Simulation summary

At the r2SCAN level, an O atom (bonded to 2 Ga and 2 Zn; to 2 Ga and 1 Zn without the defect; 2.90 Å from the defect) at an O vacancy (charge +2; the missing O was bonded to 1 In, 1 Ga and 1 Zn; nearest metals In at 1.8 Å, Zn at 2.1 Å, Ga at 2.5 Å, Zn at 2.8 Å and Zn at 3.1 Å) in amorphous InGaZnO4 of low density (5.24 g/cm³) (remark: not checked against measurements; a learned potential made the glass; includes a lasting rearrangement of the glass; without the cell's charged background, about 0.2 eV higher per unit of positive charge; with the core hole its sign may differ) shows an O 1s binding energy shift in the initial-state approximation, relative to the O mean in the pristine film of 0.55 eV and an O 1s BE shift (initial state only, same atom, defective minus pristine) of 0.36 eV.
According to r2SCAN, an O atom (bonded to 2 In, 1 Ga and 1 Zn; 2.97 Å from the defect) at an O vacancy holding two H (charge +2; as one H on metal and a hydroxyl; the missing O was bonded to 1 In and 3 Zn; nearest metals Zn at 1.8 Å, In at 2.0 Å, Zn at 2.4 Å, Zn at 2.4 Å and In at 3.6 Å) in amorphous In-Ga-Zn oxide (In:Ga:Zn = 5:1:6) (remark: not checked against measurements; a learned potential made the glass; includes a lasting rearrangement of the glass; without the cell's charged background, about 0.2 eV higher per unit of positive charge; with the core hole its sign may differ) has an O 1s binding energy shift in the initial-state approximation, relative to the O mean in the pristine film of 0.24 eV and an O 1s BE shift (initial state only, same atom, defective minus pristine) of 0.06 eV.
According to r2SCAN, an O atom (bonded to 2 In and 1 Ga; 2.54 Å from the defect) at an O vacancy holding one H (charge -1; as H on metal; the missing O was bonded to 3 Ga; nearest metals Ga at 1.4 Å, Zn at 2.0 Å, Ga at 2.3 Å, Zn at 3.0 Å and Ga at 3.2 Å) in amorphous In-Ga-Zn oxide (In:Ga:Zn = 1:2:1) (remark: not checked against measurements; a learned potential made the glass; metals trap two of the electrons, and in HSE06 such forms are almost never as stable as charge +1; without the cell's charged background, about 0.2 eV higher per unit of positive charge; with the core hole its sign may differ) has an O 1s binding energy shift in the initial-state approximation, relative to the O mean in the pristine film of -0.13 eV and an O 1s BE shift (initial state only, same atom, defective minus pristine) of 0.12 eV.
At the r2SCAN level, an O atom (bonded to 4 In; 3.14 Å from the defect) at an O vacancy (charge 0; the missing O was bonded to 3 In; nearest metals In at 1.9 Å, In at 2.4 Å, In at 3.1 Å, In at 3.7 Å and In at 3.8 Å) in In$_2$O$_3$ in the amorphous state (remark: not checked against measurements; a learned potential made the glass; the structure isn't a minimum in HSE06; it may ionize in a larger cell; includes a lasting rearrangement of the glass; with the core hole its sign may differ) shows an O 1s binding energy shift in the initial-state approximation, relative to the O mean in the pristine film of 0.23 eV and an O 1s BE shift (initial state only, same atom, defective minus pristine) of 0.19 eV.
According to r2SCAN, an O atom (bonded to 3 In and 1 Zn; 3.27 Å from the defect) at interstitial H (charge -1; as H on metal; nearest metals Zn at 1.7 Å, In at 1.8 Å, Zn at 2.7 Å, Zn at 2.8 Å and Zn at 2.8 Å) in amorphous In-Zn oxide (In:Zn = 1:1) (remark: not checked against measurements; a learned potential made the glass; usually not the lowest form at this charge; without the cell's charged background, about 0.2 eV higher per unit of positive charge; with the core hole its sign may differ) has an O 1s binding energy shift in the initial-state approximation, relative to the O mean in the pristine film of 0.38 eV and an O 1s BE shift (initial state only, same atom, defective minus pristine) of 0.07 eV.
According to r2SCAN, an O atom (bonded to 1 In and 3 Zn; 3.66 Å from the defect) at an O vacancy holding two H (charge +2; as one H on metal and a hydroxyl; the missing O was bonded to 3 In and 1 Zn; nearest metals Zn at 1.9 Å, In at 2.0 Å, In at 2.3 Å, In at 2.9 Å and Zn at 3.7 Å) in amorphous In-Ga-Zn oxide (In:Ga:Zn = 1:1:2) (remark: not checked against measurements; a learned potential made the glass; without the cell's charged background, about 0.2 eV higher per unit of positive charge; with the core hole its sign may differ) has an O 1s binding energy shift in the initial-state approximation, relative to the O mean in the pristine film of 0.19 eV and an O 1s BE shift (initial state only, same atom, defective minus pristine) of 0.08 eV.
According to r2SCAN, an O atom (bonded to 1 Ga and 3 Zn; 2.78 Å from the defect) at an O vacancy holding two H (charge 0; as two H on metals; the missing O was bonded to 1 In, 1 Ga and 1 Zn; nearest metals Ga at 2.2 Å, Zn at 2.2 Å, In at 2.3 Å, Zn at 3.3 Å and Zn at 3.5 Å) in a-InGaZnO (In:Ga:Zn = 1:3:6) (remark: not checked against measurements; a learned potential made the glass; with the core hole its sign may differ) has an O 1s binding energy shift in the initial-state approximation, relative to the O mean in the pristine film of 0.13 eV and an O 1s BE shift (initial state only, same atom, defective minus pristine) of -0.23 eV.
According to r2SCAN, an O atom (bonded to 3 In and 1 Ga; to 3 In without the defect; 3.32 Å from the defect) at an O vacancy (charge +2; the missing O was bonded to 2 In, 1 Ga and 1 Zn; nearest metals Zn at 1.8 Å, Ga at 2.5 Å, In at 2.6 Å, In at 2.7 Å and Zn at 3.5 Å) in amorphous In-Ga-Zn oxide (In:Ga:Zn = 4:2:3) (remark: not checked against measurements; a learned potential made the glass; the structure isn't a minimum in HSE06; without the cell's charged background, about 0.2 eV higher per unit of positive charge; with the core hole its sign may differ) has an O 1s binding energy shift in the initial-state approximation, relative to the O mean in the pristine film of 0.21 eV and an O 1s BE shift (initial state only, same atom, defective minus pristine) of 0.58 eV.
According to r2SCAN, an O atom (bonded to 2 In and 2 Zn; 3.64 Å from the defect) at an O vacancy holding two H (charge +2; as one H on metal and a hydroxyl; the missing O was bonded to 3 In and 1 Zn; nearest metals Zn at 1.9 Å, In at 2.1 Å, In at 2.2 Å, In at 2.4 Å and In at 3.6 Å) in amorphous In-Ga-Zn oxide (In:Ga:Zn = 4:1:1) (remark: not checked against measurements; a learned potential made the glass; without the cell's charged background, about 0.2 eV higher per unit of positive charge; with the core hole its sign may differ) has an O 1s binding energy shift in the initial-state approximation, relative to the O mean in the pristine film of 0.04 eV and an O 1s BE shift (initial state only, same atom, defective minus pristine) of 0.21 eV.
According to r2SCAN, an O atom (bonded to 3 In and 1 Zn; to 3 In without the defect; 3.58 Å from the defect) at an O vacancy (charge 0; the missing O was bonded to 3 In and 1 Ga; nearest metals In at 1.5 Å, In at 1.9 Å, Ga at 2.4 Å, In at 2.8 Å and Zn at 3.2 Å) in a-InGaZnO (In:Ga:Zn = 2:1:1) (remark: not checked against measurements; a learned potential made the glass; includes a lasting rearrangement of the glass; with the core hole its sign may differ) has an O 1s binding energy shift in the initial-state approximation, relative to the O mean in the pristine film of 0.16 eV and an O 1s BE shift (initial state only, same atom, defective minus pristine) of 0.52 eV.
According to r2SCAN, an O atom (bonded to 1 In, 2 Ga and 1 Zn; 3.74 Å from the defect) at interstitial H (charge -1; as a hydroxyl; nearest metals Zn at 2.3 Å, Zn at 2.4 Å, Ga at 2.7 Å, Zn at 2.7 Å and Ga at 2.7 Å) in amorphous In-Ga-Zn oxide (In:Ga:Zn = 2:2:1) (remark: not checked against measurements; a learned potential made the glass; the structure isn't a minimum in HSE06; metals trap two of the electrons, and in HSE06 such forms are almost never as stable as charge +1; without the cell's charged background, about 0.2 eV higher per unit of positive charge; with the core hole its sign may differ) has an O 1s binding energy shift in the initial-state approximation, relative to the O mean in the pristine film of 0.22 eV and an O 1s BE shift (initial state only, same atom, defective minus pristine) of 0.00 eV.
According to r2SCAN, an O atom (bonded to 2 In, 1 Ga and 1 Zn; 3.53 Å from the defect) at an O vacancy (charge 0; the missing O was bonded to 3 In; nearest metals In at 1.7 Å, In at 2.0 Å, In at 2.6 Å, Zn at 3.3 Å and In at 3.6 Å) in a-InGaZnO (In:Ga:Zn = 3:1:1) (remark: not checked against measurements; a learned potential made the glass; with the core hole its sign may differ) has an O 1s binding energy shift in the initial-state approximation, relative to the O mean in the pristine film of -0.26 eV and an O 1s BE shift (initial state only, same atom, defective minus pristine) of -0.21 eV.